PrAgAl2 (R-3m)
functional: DFT (r2SCAN)
imaginary dielectric function ε2 (interband only) at 3 eV: 16
imaginary dielectric function ε2 (interband only) at 5 eV: 7.1